Calculated properties

formula	space group	case	functional	calculated band gap [eV]
Hg6MgSe5Te2	R3m, #160	under biaxial strain of -2.4% in the (0001) plane	optPBE-vdW	0.00